Calculated properties

α-cristobalite SiO2 (101) with silanol number αOH = 4.9 nm⁻² (single silanols), C atom (in C13H17HfO4; bonded to 3 C and Hf) of the adsorbed product of the step O-Hf(MeCp)2(OMe)* + O3 → O-Hf(MeCp)(OMe)(MeCpO3)* (earlier: Hf(MeCp)2Me(OMe) binds at O-H and loses Me as CH4), surface coverage 0.61 nm⁻² by PBEsol ΔSCF on r2SCAN+rVV10 geometries (remark: not checked against measurements; the product may have lower forms) => core-level C 1s binding-energy shift (relative to C bonded to 3 C and Hf in gaseous Hf(MeCp)2Me(OMe)) 0.52 eV
β-Ga2O3(010) slab with a fluorinated surface holding 11.6 F per nm², reaction Ga* + 3 F* + 3 iPrOH(g) → Ga vacancy + Ga(OiPr)3(g) + 3 HF(g) at a top Ga atom (originally bonded to 3 F and 2 O), cell area 1.37 nm² by HSE06-D3(BJ)//r2SCAN+rVV10 (remark: r2SCAN+rVV10 missed its lab check on which materials etch; the surface is metastable, as it has a lower form) => overall reaction energy per atom removed 4.99 eV
HfCp(NMe2)3 adsorbed on bare W(110), non-dissociative adsorption, θ = 0.88 nm⁻² by r2SCAN+rVV10 (remark: this method missed its lab check) => adsorption energy E_ads (negative = exothermic) -3.56 eV
W(110) (clean) vs. a-SiO2 (4.1 OH nm⁻²), initial uptake of (cyclopentadienyl)tris(dimethylamido)hafnium after the inhibitor thiophene (100 Pa; a layer with a one-molecule gap in each cell wherever it stays), P_prec = 10 Pa by transition-state theory on r2SCAN+rVV10 (no better than guessing on published processes) (remark: this method missed its lab check on sticking probabilities; first steps on ideal surfaces, not a film's selectivity; one patch of a glass that a learned potential made; the slab has a lower form; this approach missed its lab check on selectivity; uptake on W(110) is rough) => log10[uptake rate on W(110) / uptake rate on SiO2] at 150 °C 0.0, log10[uptake rate on W(110) / uptake rate on SiO2] at 250 °C -1.1, log10[uptake rate on W(110) / uptake rate on SiO2] at 350 °C -2.6
TiN (100), bare, reaction RuO4 → RuO3* + O* at a full inhibitor layer of butanal (bound by butanal → C4H7O* + ½ H2; 5.6 per nm²), supercell area of 1.78 nm² by rev-vdW-DF2//r2SCAN+rVV10 (remark: not checked against measurements; other bonds change too; the inhibitors move aside, over an unknown barrier) => reaction energy from the separated reactants to the adsorbed products -5.88 eV
GaN in the NaCl (B1) structure containing 8.33% zinc and 8.33% titanium on the metal sites, fully relaxed Ga40Zn4Ti4N48 supercell, one special quasi-random structure by DFT-LDA (remark: the same calculation in r2SCAN+rVV10 missed its lab check) => energy above the wurtzite phase 700.7 meV per formula unit
oxygen vacancy in low-density amorphous InGaZnO4 (5.24 g/cm³), structure 8, 168 atoms per cell, EF = EC, μ = ½E(O2) by DD-PBE0 (remark: a learned potential made the glass; not checked against measurements) => combined formation (lowest) and long-range migration energy, E_f + Eb, in the +2 charge state 5.29 eV
bare monoclinic ZrO2(-111), N atom (bonded to 2 C and Si, and to Zr of the surface) of intact adsorbed SiMe3(NMe2), coverage 0.75 per nm² by HSE06 ΔSCF on r2SCAN+rVV10 geometries (remark: not checked against measurements) => XPS chemical shift of N 1s with respect to N bonded to 2 C and one Si in gaseous (dimethylamino)trimethylsilane 0.52 eV
aqueous ligand substitution [SiF4(H2O)2] + F⁻ → [SiF5(H2O)]⁻ + H2O by ωB97M-V/SMD//B3LYP-D4 with 12 explicit outer waters (remark: this method missed its lab check; the method's mean absolute error on like measurements is 1.8 log units) => binding constant expressed as log10 K at 25 °C 5.9, standard reaction Gibbs energy at 25 °C -33.8 kJ mol⁻¹
titanium monosilicide (TiSi) (Pnma), N in an interstitial position by RPBE + defect scattering theory (remark: not checked against measurements; only the initial slope, as a whole at.% may add far less) => Δρ0,avg/c in the dilute limit 76.4 μΩ cm per at.%
rock-salt magnesium oxide, As on the O site, q = +1, S = 2/2, without phonon–carrier scattering, n_def = 1×10²⁰ cm⁻³ by HSE06 (partly with r2SCAN force constants) + T-matrix and Boltzmann transport (remark: the same calculation in r2SCAN missed its lab check on dopants that give free carriers; the defect's scattering is probably a little low; leaves out scattering by the defect's spin or reorientation) => mean phonon scattering rate at 2 THz due solely to defect-induced IFC changes 1.6 ns⁻¹, mean phonon scattering rate at 3 THz due solely to defect-induced IFC changes 9.8 ns⁻¹, mean phonon scattering rate at 4 THz due solely to defect-induced IFC changes 42 ns⁻¹, mean phonon scattering rate at 6 THz due solely to defect-induced IFC changes 290 ns⁻¹, mean phonon scattering rate at 8 THz due solely to defect-induced IFC changes 220 ns⁻¹, mean phonon scattering rate at 12 THz due solely to defect-induced IFC changes 270 ns⁻¹
a-Si3N4 slab terminated by NH2 (4.3 nm⁻²) and NH (4.3 nm⁻²), reaction N-H* + Ru(EtCp)(dmpd) → N-Ru(EtCp)* + Hdmpd (Ru(EtCp)(dmpd) = (2,4-dimethylpentadienyl)(ethylcyclopentadienyl)ruthenium), A = 1.16 nm², P = 10 Pa by transition-state theory on rev-vdW-DF2//r2SCAN+rVV10 (remark: this method missed its lab check on sticking probabilities; crowded by its periodic images; its edge-sharing tetrahedra may be unusually reactive; one patch of a glass that a learned potential made; the product can fall back, so it assumes a further step that takes 1 s; the saddle may be that of another motion; the slab has a lower form) => log10 of the net rate per site in s⁻¹ at 150 °C, for this reaction in the absence of competing ones -13.6, log10 of the net rate per site in s⁻¹ at 250 °C, for this reaction in the absence of competing ones -10.1, log10 of the net rate per site in s⁻¹ at 350 °C, for this reaction in the absence of competing ones -7.7, log10 of the net rate per site in s⁻¹ at 450 °C, for this reaction in the absence of competing ones -6.0
isolated Y⁰–Tc⁰ atom pair, in the lowest electronic state located by scalar-relativistic r2SCAN => HOMO level at 0.7 Å separation -3.57 eV, HOMO level at 0.8 Å separation -3.90 eV, HOMO level at 0.9 Å separation -4.65 eV, HOMO level at 1 Å separation -5.99 eV, HOMO level at 1.1 Å separation -5.81 eV, HOMO level at 1.2 Å separation -5.41 eV
molybdenum (Mo) (Im-3m), F in an interstitial position, most favorable position, F 4-fold coordinated by Mo, with respect to F in gaseous F2 by r2SCAN+rVV10 on rescaled r2SCAN geometries (remark: not checked against measurements) => E_sol (no ZPE) 1.40 eV, solution energy E_sol with r²SCAN ZPE 1.46 eV
aqueous conversion of [Sb(C3H2O4)(OH)(H2O)] (seesaw, singlet, ligand bound by 2 carboxyl O) to [Sb(C3H2O4)(OH)] (trigonal pyramidal, singlet, ligand bound by 2 carboxyl O), balanced by liquid water; ligand, in any protonation state: malonate by ωB97M-V/SMD//B3LYP-D4 with no outer waters (remark: not checked against measurements) => standard free energy change ΔG° at 25 °C 2.1 kJ mol⁻¹
F interstitial in an amorphous Al2O3 stack sandwiched between TaN(001) electrodes, with 4.8 more O atoms per nm², d = 2.0 Å from the electrode's outermost plane, interface 1, 8.0×10¹³ cm^-2 by GGA-PBEsol (remark: one site in one model; another form of the defect shifts it differently; only its sign was checked against measurements) => ΔΦB,n (> 0 when the effective work function increases) 0.11 eV